Relaxed structures from a DFT study of the etch step *Al + *OH + HCl(g) → *Al-Cl + H2O(g) (HCl turning OH into H2O; once the site has reacted with 1 HCl) on bare α-Al2O3(1-102)

They can include metastable forms, forms that only their symmetry keeps from distorting, and reference structures, such as a clean host or a free molecule. Many lattices were held, and may come from another functional. Learned potentials proposed many of the starting structures, and made any amorphous part.

A slab (60 Al, 2 Cl, 2 H and 90 O atoms), relaxed in r2SCAN+rVV10 with the first 50 atoms held:
154
Lattice="10.7983 0 0 0.6738 11.2722 0 0 0 25" pbc="T T F"
O 1.942 0.214 6
O 6.597 0.615 6
O 8.556 2.468 6
O 2.412 2.869 6
O 4.371 4.723 6
O 9.026 5.123 6
O 10.985 6.977 6
O 4.841 7.378 6
O 6.8 9.231 6
O 0.657 9.632 6
Al 8.32 0.701 6.405
Al 1.066 1.7 6.405
Al 4.136 2.955 6.405
Al 7.68 3.955 6.405
Al 10.75 5.21 6.405
Al 3.495 6.209 6.405
Al 6.565 7.464 6.405
Al 10.109 8.464 6.405
Al 2.38 9.719 6.405
Al 5.924 10.718 6.405
O 10.227 0.906 6.92
O 4.373 1.151 6.92
O 6.042 3.16 6.92
O 10.987 3.405 6.92
O 1.858 5.415 6.92
O 6.802 5.66 6.92
O 8.472 7.669 6.92
O 2.617 7.914 6.92
O 4.287 9.924 6.92
O 9.231 10.169 6.92
Al 2.884 0.315 7.686
Al 6.163 1.457 7.686
Al 9.498 2.569 7.686
Al 1.979 3.712 7.686
Al 5.314 4.824 7.686
Al 8.592 5.966 7.686
Al 1.129 7.078 7.686
Al 4.408 8.221 7.686
Al 7.743 9.333 7.686
Al 11.021 10.475 7.686
O 7.975 1.323 8.135
O 1.775 1.754 8.135
O 3.791 3.577 8.135
O 8.389 4.008 8.135
O 10.404 5.831 8.135
O 4.204 6.263 8.135
O 6.22 8.086 8.135
O 10.818 8.517 8.135
O 2.035 10.34 8.135
O 6.633 10.772 8.135
O 5.483 1.725 9.414
O 10.087 2.151 9.403
O 1.311 3.981 9.405
O 5.902 4.401 9.417
O 7.912 6.229 9.41
O 1.729 6.658 9.413
O 3.738 8.496 9.412
O 8.34 8.911 9.409
O 10.349 10.744 9.408
O 4.151 11.176 9.418
Al 8.593 0.918 9.801
Al 1.099 2.058 9.79
Al 4.408 3.18 9.807
Al 7.714 4.312 9.8
Al 11.027 5.434 9.8
Al 3.54 6.563 9.807
Al 6.839 7.687 9.806
Al 10.152 8.816 9.807
Al 2.655 9.955 9.804
Al 5.965 11.069 9.805
O 7.094 0.093 10.493
O 1.239 0.361 10.517
O 2.908 2.359 10.526
O 7.841 2.601 10.492
O 9.523 4.604 10.487
O 3.66 4.849 10.518
O 5.341 6.849 10.495
O 10.284 7.101 10.492
O 1.162 9.117 10.483
O 6.096 9.361 10.498
Al 3.042 0.645 11.218
Al 6.35 1.767 11.19
Al 9.62 2.896 11.173
Al 2.177 4.023 11.206
Al 5.475 5.139 11.2
Al 8.784 6.269 11.187
Al 1.284 7.417 11.184
Al 4.6 8.538 11.184
Al 7.914 9.651 11.185
Al 11.205 10.781 11.199
O 0.645 2.819 11.516
O 4.855 0.537 11.582
O 9.458 0.975 11.574
O 5.254 3.213 11.594
O 7.282 5.037 11.585
O 1.096 5.466 11.584
O 3.101 7.317 11.563
O 7.709 7.722 11.573
O 9.713 9.563 11.571
O 3.509 10.003 11.593
O 9.406 5.861 12.848
O 0.613 7.718 12.84
O 5.231 8.109 12.843
O 2.39 1.004 12.926
O 6.978 1.361 12.85
O 9.021 3.19 12.862
O 4.777 5.42 12.858
O 7.259 9.935 12.854
O 1 10.39 12.855
O 2.715 3.56 12.992
Al 1.189 2.386 13.151
Al 5.512 0.1 13.278
Al 8.821 1.218 13.324
Al 4.55 3.465 13.329
Al 7.9 4.609 13.319
Al 0.404 5.753 13.286
Al 3.723 6.905 13.273
Al 7.054 7.988 13.309
Al 10.349 9.205 13.332
Al 2.745 10.206 13.295
O 2.207 6.126 13.993
O 4.702 10.508 14.024
O 10.64 1.563 14.054
O 4.707 1.767 14.08
O 6.383 3.784 14.082
O 0.612 3.966 14.115
O 7.158 6.276 14.065
O 8.838 8.298 14.075
O 2.987 8.538 14.056
O 9.58 10.802 14.102
Al 3.232 0.766 14.596
Al 6.64 1.979 14.581
Al 9.725 3.217 14.643
Al 5.518 5.467 14.575
Al 9.068 6.495 14.586
Al 1.331 7.756 14.569
Al 4.886 8.726 14.575
Al 7.963 9.994 14.606
Al 2.388 4.532 14.756
Al 0.671 11.045 14.923
O 2.47 11.019 14.93
O 6.392 0.213 14.979
O 8.358 2.069 14.963
O 4.138 4.273 14.974
O 8.845 4.721 14.985
O 10.8 6.557 14.95
O 4.636 6.953 14.972
O 6.606 8.818 14.987
O 11.272 9.221 15.002
O 2.763 1.723 16.112
H 1.902 1.404 16.496
H 2.941 2.625 16.47
Cl 10.589 0.678 16.939
Cl 1.814 4.431 16.863

A slab (60 Al, 2 Cl, 2 H and 90 O atoms), relaxed in r2SCAN+rVV10 with the first 50 atoms held:
154
Lattice="10.7983 0 0 0.6738 11.2722 0 0 0 25" pbc="T T F"
O 1.942 0.214 6
O 6.597 0.615 6
O 8.556 2.468 6
O 2.412 2.869 6
O 4.371 4.723 6
O 9.026 5.123 6
O 10.985 6.977 6
O 4.841 7.378 6
O 6.8 9.231 6
O 0.657 9.632 6
Al 8.32 0.701 6.405
Al 1.066 1.7 6.405
Al 4.136 2.955 6.405
Al 7.68 3.955 6.405
Al 10.75 5.21 6.405
Al 3.495 6.209 6.405
Al 6.565 7.464 6.405
Al 10.109 8.464 6.405
Al 2.38 9.719 6.405
Al 5.924 10.718 6.405
O 10.227 0.906 6.92
O 4.373 1.151 6.92
O 6.042 3.16 6.92
O 10.987 3.405 6.92
O 1.858 5.415 6.92
O 6.802 5.66 6.92
O 8.472 7.669 6.92
O 2.617 7.914 6.92
O 4.287 9.924 6.92
O 9.231 10.169 6.92
Al 2.884 0.315 7.686
Al 6.163 1.457 7.686
Al 9.498 2.569 7.686
Al 1.979 3.712 7.686
Al 5.314 4.824 7.686
Al 8.592 5.966 7.686
Al 1.129 7.078 7.686
Al 4.408 8.221 7.686
Al 7.743 9.333 7.686
Al 11.021 10.475 7.686
O 7.975 1.323 8.135
O 1.775 1.754 8.135
O 3.791 3.577 8.135
O 8.389 4.008 8.135
O 10.404 5.831 8.135
O 4.204 6.263 8.135
O 6.22 8.086 8.135
O 10.818 8.517 8.135
O 2.035 10.34 8.135
O 6.633 10.772 8.135
O 5.486 1.725 9.411
O 10.091 2.152 9.408
O 1.305 3.98 9.409
O 5.909 4.406 9.413
O 7.915 6.231 9.413
O 1.725 6.66 9.413
O 3.733 8.49 9.412
O 8.339 8.914 9.411
O 10.346 10.743 9.411
O 4.151 11.172 9.413
Al 8.596 0.93 9.805
Al 1.098 2.053 9.797
Al 4.41 3.182 9.804
Al 7.722 4.307 9.805
Al 11.021 5.435 9.804
Al 3.537 6.56 9.805
Al 6.84 7.689 9.804
Al 10.15 8.813 9.805
Al 2.652 9.949 9.804
Al 5.962 11.072 9.802
O 7.094 0.096 10.493
O 1.235 0.35 10.505
O 2.91 2.353 10.502
O 7.847 2.599 10.494
O 9.525 4.603 10.496
O 3.664 4.851 10.504
O 5.341 6.857 10.496
O 10.277 7.103 10.497
O 1.155 9.115 10.494
O 6.093 9.364 10.495
Al 3.035 0.646 11.198
Al 6.355 1.767 11.185
Al 9.64 2.899 11.201
Al 2.169 4.018 11.185
Al 5.481 5.148 11.19
Al 8.775 6.268 11.194
Al 1.283 7.406 11.186
Al 4.596 8.535 11.18
Al 7.901 9.66 11.182
Al 11.202 10.788 11.188
O 4.846 0.544 11.574
O 9.458 0.973 11.579
O 0.662 2.801 11.556
O 5.271 3.222 11.578
O 7.287 5.041 11.589
O 1.093 5.473 11.583
O 3.096 7.313 11.575
O 7.702 7.732 11.578
O 9.708 9.561 11.576
O 3.513 9.994 11.579
O 0.609 7.709 12.848
O 5.213 8.13 12.85
O 2.373 0.955 12.891
O 6.961 1.37 12.855
O 9.012 3.175 12.88
O 2.772 3.581 12.885
O 4.789 5.44 12.853
O 9.398 5.874 12.858
O 7.232 9.954 12.851
O 1.027 10.388 12.855
Al 1.212 2.376 13.245
Al 5.461 0.122 13.281
Al 8.805 1.303 13.327
Al 4.602 3.487 13.302
Al 7.925 4.586 13.33
Al 0.393 5.735 13.302
Al 3.705 6.902 13.292
Al 7.03 7.996 13.306
Al 10.299 9.148 13.303
Al 2.827 10.251 13.299
O 2.206 6.084 14.043
O 4.633 10.546 14.034
O 10.597 1.527 14.07
O 4.703 1.79 14.063
O 6.377 3.797 14.077
O 0.591 4.031 14.074
O 7.147 6.298 14.069
O 8.814 8.309 14.072
O 2.965 8.559 14.072
O 9.575 10.82 14.072
Al 2.429 4.334 14.536
Al 3.153 0.9 14.624
Al 6.615 1.99 14.578
Al 5.519 5.499 14.573
Al 9.045 6.498 14.589
Al 1.319 7.76 14.568
Al 4.871 8.751 14.577
Al 7.943 10.018 14.578
Al 0.669 11.011 14.585
Al 9.74 3.224 14.908
O 6.361 0.221 14.987
O 8.318 2.068 14.995
O 4.139 4.334 14.981
O 8.808 4.744 14.997
O 10.78 6.582 14.976
O 4.633 6.984 14.98
O 6.59 8.849 14.987
O 11.245 9.244 14.986
O 2.4 11.101 15.003
O 2.239 2.462 15.092
H 1.535 2.372 15.787
Cl 10.725 2.884 16.905
Cl 4.098 0.551 16.966
H 2.955 0.682 17.547

A slab (60 Al, 2 Cl, 2 H and 90 O atoms), relaxed in r2SCAN+rVV10 with the first 50 atoms held:
154
Lattice="10.7983 0 0 0.6738 11.2722 0 0 0 25" pbc="T T F"
O 1.942 0.214 6
O 6.597 0.615 6
O 8.556 2.468 6
O 2.412 2.869 6
O 4.371 4.723 6
O 9.026 5.123 6
O 10.985 6.977 6
O 4.841 7.378 6
O 6.8 9.231 6
O 0.657 9.632 6
Al 8.32 0.701 6.405
Al 1.066 1.7 6.405
Al 4.136 2.955 6.405
Al 7.68 3.955 6.405
Al 10.75 5.21 6.405
Al 3.495 6.209 6.405
Al 6.565 7.464 6.405
Al 10.109 8.464 6.405
Al 2.38 9.719 6.405
Al 5.924 10.718 6.405
O 10.227 0.906 6.92
O 4.373 1.151 6.92
O 6.042 3.16 6.92
O 10.987 3.405 6.92
O 1.858 5.415 6.92
O 6.802 5.66 6.92
O 8.472 7.669 6.92
O 2.617 7.914 6.92
O 4.287 9.924 6.92
O 9.231 10.169 6.92
Al 2.884 0.315 7.686
Al 6.163 1.457 7.686
Al 9.498 2.569 7.686
Al 1.979 3.712 7.686
Al 5.314 4.824 7.686
Al 8.592 5.966 7.686
Al 1.129 7.078 7.686
Al 4.408 8.221 7.686
Al 7.743 9.333 7.686
Al 11.021 10.475 7.686
O 7.975 1.323 8.135
O 1.775 1.754 8.135
O 3.791 3.577 8.135
O 8.389 4.008 8.135
O 10.404 5.831 8.135
O 4.204 6.263 8.135
O 6.22 8.086 8.135
O 10.818 8.517 8.135
O 2.035 10.34 8.135
O 6.633 10.772 8.135
O 5.484 1.726 9.413
O 10.091 2.151 9.41
O 1.306 3.978 9.41
O 5.905 4.404 9.414
O 7.915 6.233 9.41
O 1.726 6.66 9.412
O 3.733 8.491 9.411
O 8.34 8.915 9.41
O 10.346 10.744 9.411
O 4.153 11.172 9.414
Al 8.593 0.926 9.803
Al 1.105 2.061 9.801
Al 4.404 3.183 9.807
Al 7.717 4.31 9.802
Al 11.028 5.432 9.803
Al 3.535 6.559 9.806
Al 6.837 7.688 9.804
Al 10.153 8.816 9.805
Al 2.652 9.947 9.802
Al 5.966 11.071 9.804
O 7.095 0.097 10.495
O 1.235 0.35 10.501
O 2.909 2.353 10.509
O 7.846 2.6 10.495
O 9.524 4.604 10.49
O 3.659 4.851 10.508
O 5.34 6.854 10.493
O 10.282 7.106 10.492
O 1.158 9.117 10.496
O 6.094 9.362 10.494
Al 3.038 0.642 11.19
Al 6.346 1.776 11.186
Al 9.646 2.898 11.18
Al 2.174 4.02 11.22
Al 5.469 5.144 11.192
Al 8.785 6.274 11.182
Al 1.285 7.405 11.187
Al 4.595 8.53 11.182
Al 7.906 9.657 11.179
Al 11.209 10.786 11.192
O 4.85 0.542 11.579
O 9.461 0.973 11.579
O 0.658 2.805 11.562
O 5.257 3.223 11.589
O 7.279 5.048 11.575
O 1.091 5.474 11.582
O 3.098 7.31 11.573
O 7.706 7.732 11.573
O 9.714 9.562 11.576
O 3.512 9.991 11.581
O 9.4 5.869 12.845
O 0.621 7.716 12.844
O 5.218 8.131 12.846
O 7.239 9.954 12.848
O 2.366 0.957 12.868
O 6.973 1.371 12.853
O 8.987 3.186 12.856
O 2.738 3.591 12.936
O 4.791 5.442 12.853
O 1.021 10.402 12.873
Al 5.482 0.121 13.285
Al 8.796 1.239 13.304
Al 1.257 2.426 13.262
Al 4.545 3.507 13.327
Al 7.875 4.632 13.299
Al 0.419 5.73 13.309
Al 3.695 6.882 13.295
Al 7.03 8 13.298
Al 10.319 9.149 13.309
Al 2.808 10.227 13.294
O 2.201 6.084 14.048
O 4.651 10.548 14.042
O 10.609 1.561 14.083
O 4.71 1.782 14.072
O 6.39 3.793 14.064
O 0.542 4.01 14.079
O 7.147 6.299 14.057
O 8.817 8.312 14.067
O 2.973 8.555 14.069
O 9.581 10.805 14.058
Al 3.152 0.889 14.523
Al 6.629 2.003 14.575
Al 9.697 3.265 14.588
Al 5.516 5.494 14.582
Al 9.05 6.502 14.57
Al 1.329 7.739 14.577
Al 4.871 8.741 14.572
Al 7.948 10.008 14.577
Al 0.67 11.021 14.65
Al 2.401 4.409 14.878
O 6.397 0.228 14.981
O 8.361 2.074 14.993
O 4.181 4.322 14.983
O 8.805 4.738 14.979
O 10.766 6.59 14.953
O 4.636 6.982 14.978
O 6.592 8.846 14.982
O 11.265 9.23 14.995
O 2.433 11.09 14.998
O 2.273 2.398 15.103
H 1.719 2.27 15.886
Cl 1.668 4.634 16.935
Cl 9.972 0.335 16.986
H 11.361 10.656 17.48

A slab (60 Al, 2 Cl and 89 O atoms), relaxed in r2SCAN+rVV10 with the first 50 atoms held:
151
Lattice="10.7983 0 0 0.6738 11.2722 0 0 0 25" pbc="T T F"
O 1.942 0.214 6
O 6.597 0.615 6
O 8.556 2.468 6
O 2.412 2.869 6
O 4.371 4.723 6
O 9.026 5.123 6
O 10.985 6.977 6
O 4.841 7.378 6
O 6.8 9.231 6
O 0.657 9.632 6
Al 8.32 0.701 6.405
Al 1.066 1.7 6.405
Al 4.136 2.955 6.405
Al 7.68 3.955 6.405
Al 10.75 5.21 6.405
Al 3.495 6.209 6.405
Al 6.565 7.464 6.405
Al 10.109 8.464 6.405
Al 2.38 9.719 6.405
Al 5.924 10.718 6.405
O 10.227 0.906 6.92
O 4.373 1.151 6.92
O 6.042 3.16 6.92
O 10.987 3.405 6.92
O 1.858 5.415 6.92
O 6.802 5.66 6.92
O 8.472 7.669 6.92
O 2.617 7.914 6.92
O 4.287 9.924 6.92
O 9.231 10.169 6.92
Al 2.884 0.315 7.686
Al 6.163 1.457 7.686
Al 9.498 2.569 7.686
Al 1.979 3.712 7.686
Al 5.314 4.824 7.686
Al 8.592 5.966 7.686
Al 1.129 7.078 7.686
Al 4.408 8.221 7.686
Al 7.743 9.333 7.686
Al 11.021 10.475 7.686
O 7.975 1.323 8.135
O 1.775 1.754 8.135
O 3.791 3.577 8.135
O 8.389 4.008 8.135
O 10.404 5.831 8.135
O 4.204 6.263 8.135
O 6.22 8.086 8.135
O 10.818 8.517 8.135
O 2.035 10.34 8.135
O 6.633 10.772 8.135
O 5.481 1.724 9.411
O 10.091 2.151 9.404
O 1.308 3.979 9.41
O 5.905 4.406 9.413
O 7.915 6.231 9.409
O 1.727 6.656 9.417
O 3.733 8.494 9.414
O 8.342 8.914 9.408
O 10.348 10.743 9.41
O 4.147 11.175 9.417
Al 8.593 0.924 9.804
Al 1.098 2.058 9.792
Al 4.41 3.183 9.806
Al 7.719 4.31 9.801
Al 11.024 5.432 9.802
Al 3.538 6.56 9.809
Al 6.842 7.688 9.804
Al 10.153 8.81 9.806
Al 2.653 9.954 9.804
Al 5.959 11.074 9.803
O 7.092 0.096 10.492
O 1.237 0.358 10.514
O 2.907 2.36 10.519
O 7.84 2.596 10.478
O 9.527 4.603 10.483
O 3.661 4.849 10.513
O 5.342 6.856 10.492
O 10.284 7.099 10.498
O 1.16 9.116 10.494
O 6.094 9.364 10.493
Al 3.031 0.654 11.215
Al 6.355 1.77 11.188
Al 9.622 2.897 11.178
Al 2.177 4.016 11.202
Al 5.487 5.148 11.191
Al 8.78 6.263 11.194
Al 1.284 7.405 11.193
Al 4.6 8.537 11.18
Al 7.906 9.659 11.177
Al 11.199 10.787 11.187
O 0.648 2.817 11.539
O 4.843 0.543 11.58
O 9.465 0.973 11.579
O 5.265 3.221 11.581
O 7.293 5.036 11.582
O 1.1 5.462 11.601
O 3.099 7.315 11.575
O 7.708 7.729 11.571
O 9.713 9.559 11.571
O 3.512 10.004 11.59
O 9.013 3.159 12.842
O 4.793 5.445 12.842
O 0.614 7.712 12.85
O 5.221 8.135 12.845
O 7.247 9.948 12.846
O 2.35 1.007 12.919
O 6.965 1.37 12.852
O 9.414 5.86 12.851
O 1.025 10.389 12.852
O 2.752 3.558 12.955
Al 1.126 2.395 13.207
Al 5.493 0.117 13.277
Al 8.819 1.331 13.34
Al 4.608 3.488 13.315
Al 7.952 4.557 13.322
Al 0.396 5.713 13.322
Al 3.718 6.904 13.291
Al 7.043 8.002 13.299
Al 10.305 9.153 13.302
Al 2.809 10.205 13.3
O 4.656 10.537 14.033
O 10.615 1.526 14.129
O 4.705 1.78 14.061
O 6.387 3.791 14.062
O 2.21 6.095 14.05
O 7.16 6.304 14.05
O 8.827 8.307 14.064
O 2.973 8.539 14.066
O 9.587 10.825 14.074
O 0.638 3.987 14.159
Al 3.172 0.842 14.58
Al 6.61 1.983 14.585
Al 2.452 4.39 14.591
Al 5.551 5.508 14.558
Al 9.043 6.497 14.58
Al 1.317 7.754 14.571
Al 4.89 8.743 14.582
Al 7.958 10.018 14.583
Al 0.682 11.005 14.603
O 6.369 0.214 14.974
O 8.311 2.073 14.992
O 4.174 4.364 14.962
O 8.802 4.747 14.978
O 10.782 6.567 14.97
O 4.651 6.983 14.973
O 6.607 8.844 14.98
O 11.249 9.237 14.986
O 2.43 11.041 14.966
Al 9.715 3.226 15.116
Cl 2.416 2.405 15.98
Cl 10.34 3.084 17.161

A slab (60 Al, 2 Cl and 89 O atoms), relaxed in r2SCAN+rVV10 with the first 50 atoms held:
151
Lattice="10.7983 0 0 0.6738 11.2722 0 0 0 25" pbc="T T F"
O 1.942 0.214 6
O 6.597 0.615 6
O 8.556 2.468 6
O 2.412 2.869 6
O 4.371 4.723 6
O 9.026 5.123 6
O 10.985 6.977 6
O 4.841 7.378 6
O 6.8 9.231 6
O 0.657 9.632 6
Al 8.32 0.701 6.405
Al 1.066 1.7 6.405
Al 4.136 2.955 6.405
Al 7.68 3.955 6.405
Al 10.75 5.21 6.405
Al 3.495 6.209 6.405
Al 6.565 7.464 6.405
Al 10.109 8.464 6.405
Al 2.38 9.719 6.405
Al 5.924 10.718 6.405
O 10.227 0.906 6.92
O 4.373 1.151 6.92
O 6.042 3.16 6.92
O 10.987 3.405 6.92
O 1.858 5.415 6.92
O 6.802 5.66 6.92
O 8.472 7.669 6.92
O 2.617 7.914 6.92
O 4.287 9.924 6.92
O 9.231 10.169 6.92
Al 2.884 0.315 7.686
Al 6.163 1.457 7.686
Al 9.498 2.569 7.686
Al 1.979 3.712 7.686
Al 5.314 4.824 7.686
Al 8.592 5.966 7.686
Al 1.129 7.078 7.686
Al 4.408 8.221 7.686
Al 7.743 9.333 7.686
Al 11.021 10.475 7.686
O 7.975 1.323 8.135
O 1.775 1.754 8.135
O 3.791 3.577 8.135
O 8.389 4.008 8.135
O 10.404 5.831 8.135
O 4.204 6.263 8.135
O 6.22 8.086 8.135
O 10.818 8.517 8.135
O 2.035 10.34 8.135
O 6.633 10.772 8.135
O 5.483 1.725 9.414
O 10.089 2.149 9.409
O 1.307 3.977 9.408
O 5.905 4.402 9.414
O 7.915 6.23 9.41
O 1.728 6.659 9.412
O 3.737 8.495 9.411
O 8.341 8.914 9.409
O 10.346 10.745 9.411
O 4.15 11.174 9.417
Al 8.588 0.925 9.803
Al 1.105 2.062 9.797
Al 4.404 3.182 9.808
Al 7.716 4.311 9.801
Al 11.03 5.43 9.803
Al 3.538 6.56 9.806
Al 6.839 7.685 9.803
Al 10.152 8.811 9.804
Al 2.657 9.954 9.803
Al 5.961 11.073 9.804
O 7.092 0.098 10.496
O 1.238 0.358 10.513
O 2.904 2.352 10.508
O 7.844 2.601 10.498
O 9.524 4.602 10.486
O 3.66 4.85 10.507
O 5.343 6.851 10.493
O 10.283 7.102 10.492
O 1.161 9.118 10.488
O 6.096 9.363 10.494
Al 3.034 0.654 11.216
Al 6.341 1.778 11.191
Al 9.636 2.897 11.174
Al 2.183 4.021 11.219
Al 5.471 5.137 11.197
Al 8.787 6.268 11.186
Al 1.287 7.407 11.187
Al 4.601 8.532 11.179
Al 7.905 9.657 11.178
Al 11.205 10.784 11.18
O 4.847 0.543 11.585
O 9.458 0.972 11.582
O 0.644 2.814 11.551
O 5.25 3.221 11.592
O 7.283 5.039 11.579
O 1.092 5.466 11.583
O 3.102 7.316 11.564
O 7.708 7.728 11.572
O 9.713 9.56 11.572
O 3.517 10.001 11.587
O 4.787 5.437 12.848
O 9.411 5.853 12.843
O 0.625 7.717 12.841
O 5.223 8.131 12.842
O 7.246 9.956 12.848
O 1.029 10.392 12.843
O 2.37 0.986 12.925
O 6.97 1.378 12.855
O 9.018 3.184 12.867
O 2.724 3.55 12.932
Al 1.239 2.45 13.218
Al 5.485 0.122 13.289
Al 8.788 1.246 13.309
Al 4.506 3.497 13.34
Al 7.886 4.616 13.307
Al 0.432 5.729 13.311
Al 3.707 6.889 13.282
Al 7.035 7.998 13.297
Al 10.317 9.129 13.299
Al 2.816 10.202 13.294
O 2.202 6.104 14.002
O 4.664 10.531 14.049
O 10.637 1.556 14.096
O 4.701 1.777 14.084
O 6.387 3.793 14.075
O 7.158 6.292 14.051
O 8.818 8.307 14.057
O 2.981 8.54 14.066
O 9.593 10.814 14.067
O 0.602 3.994 14.181
Al 3.171 0.827 14.597
Al 6.624 2.003 14.586
Al 9.713 3.246 14.625
Al 5.527 5.488 14.57
Al 9.051 6.495 14.565
Al 1.333 7.741 14.604
Al 4.879 8.729 14.583
Al 7.954 10.004 14.581
Al 0.691 10.999 14.577
O 10.765 6.584 14.934
O 6.398 0.224 14.976
O 8.361 2.07 14.983
O 4.168 4.34 14.976
O 8.819 4.729 14.982
O 4.646 6.972 14.965
O 6.602 8.837 14.979
O 11.249 9.235 14.977
O 2.424 11.024 14.961
Al 2.416 4.616 15.055
Cl 2.343 2.331 16.017
Cl 1.957 5.463 16.986

A slab (60 Al, 2 Cl and 89 O atoms), relaxed in r2SCAN+rVV10 with the first 50 atoms held:
151
Lattice="10.7983 0 0 0.6738 11.2722 0 0 0 25" pbc="T T F"
O 1.942 0.214 6
O 6.597 0.615 6
O 8.556 2.468 6
O 2.412 2.869 6
O 4.371 4.723 6
O 9.026 5.123 6
O 10.985 6.977 6
O 4.841 7.378 6
O 6.8 9.231 6
O 0.657 9.632 6
Al 8.32 0.701 6.405
Al 1.066 1.7 6.405
Al 4.136 2.955 6.405
Al 7.68 3.955 6.405
Al 10.75 5.21 6.405
Al 3.495 6.209 6.405
Al 6.565 7.464 6.405
Al 10.109 8.464 6.405
Al 2.38 9.719 6.405
Al 5.924 10.718 6.405
O 10.227 0.906 6.92
O 4.373 1.151 6.92
O 6.042 3.16 6.92
O 10.987 3.405 6.92
O 1.858 5.415 6.92
O 6.802 5.66 6.92
O 8.472 7.669 6.92
O 2.617 7.914 6.92
O 4.287 9.924 6.92
O 9.231 10.169 6.92
Al 2.884 0.315 7.686
Al 6.163 1.457 7.686
Al 9.498 2.569 7.686
Al 1.979 3.712 7.686
Al 5.314 4.824 7.686
Al 8.592 5.966 7.686
Al 1.129 7.078 7.686
Al 4.408 8.221 7.686
Al 7.743 9.333 7.686
Al 11.021 10.475 7.686
O 7.975 1.323 8.135
O 1.775 1.754 8.135
O 3.791 3.577 8.135
O 8.389 4.008 8.135
O 10.404 5.831 8.135
O 4.204 6.263 8.135
O 6.22 8.086 8.135
O 10.818 8.517 8.135
O 2.035 10.34 8.135
O 6.633 10.772 8.135
O 5.484 1.724 9.414
O 10.088 2.151 9.405
O 1.309 3.979 9.407
O 5.904 4.404 9.415
O 7.914 6.231 9.41
O 1.729 6.655 9.414
O 3.735 8.495 9.414
O 8.34 8.912 9.409
O 10.349 10.745 9.408
O 4.15 11.174 9.418
Al 8.592 0.919 9.801
Al 1.098 2.052 9.789
Al 4.41 3.179 9.806
Al 7.717 4.313 9.8
Al 11.026 5.435 9.801
Al 3.54 6.565 9.808
Al 6.839 7.691 9.806
Al 10.152 8.816 9.808
Al 2.652 9.952 9.806
Al 5.964 11.069 9.805
O 7.093 0.094 10.494
O 1.236 0.358 10.511
O 2.908 2.355 10.52
O 7.842 2.602 10.491
O 9.524 4.604 10.488
O 3.662 4.849 10.512
O 5.34 6.856 10.492
O 10.286 7.099 10.494
O 1.16 9.111 10.481
O 6.094 9.364 10.497
Al 3.037 0.637 11.214
Al 6.352 1.765 11.189
Al 9.621 2.895 11.174
Al 2.175 4.016 11.189
Al 5.478 5.149 11.188
Al 8.783 6.274 11.188
Al 1.286 7.415 11.188
Al 4.596 8.545 11.189
Al 7.912 9.654 11.188
Al 11.203 10.78 11.198
O 0.647 2.814 11.529
O 4.849 0.541 11.585
O 9.456 0.976 11.577
O 5.264 3.218 11.586
O 7.285 5.043 11.581
O 1.101 5.461 11.589
O 3.1 7.315 11.571
O 7.707 7.726 11.574
O 9.712 9.559 11.569
O 3.504 10.004 11.598
O 4.792 5.44 12.846
O 0.618 7.698 12.849
O 5.228 8.128 12.847
O 1 10.382 12.843
O 2.367 0.993 12.914
O 6.97 1.365 12.852
O 9.021 3.199 12.858
O 2.747 3.548 12.949
O 9.407 5.869 12.852
O 7.25 9.94 12.856
Al 1.166 2.355 13.171
Al 5.495 0.103 13.287
Al 8.813 1.205 13.33
Al 4.608 3.482 13.319
Al 7.902 4.618 13.313
Al 0.404 5.756 13.292
Al 3.722 6.913 13.286
Al 7.054 8.006 13.311
Al 10.357 9.216 13.336
Al 2.727 10.221 13.318
O 2.218 6.088 14.035
O 4.67 10.538 14.042
O 10.609 1.567 14.082
O 4.698 1.786 14.087
O 6.387 3.793 14.069
O 0.612 3.997 14.109
O 7.164 6.288 14.065
O 8.84 8.3 14.078
O 2.977 8.541 14.062
O 9.567 10.794 14.087
Al 3.177 0.826 14.584
Al 6.63 1.981 14.586
Al 9.705 3.214 14.626
Al 2.446 4.389 14.572
Al 5.531 5.508 14.569
Al 9.07 6.505 14.587
Al 1.333 7.749 14.573
Al 4.883 8.753 14.577
Al 7.964 10.005 14.613
O 6.378 0.218 14.976
O 8.34 2.08 14.957
O 4.164 4.354 14.965
O 8.847 4.727 14.985
O 10.805 6.549 14.974
O 4.645 6.986 14.975
O 6.605 8.835 14.987
O 11.277 9.211 14.992
Al 11.438 11.037 15.026
O 2.447 11.053 14.973
Cl 2.277 2.465 15.955
Cl 10.165 0.382 17.001
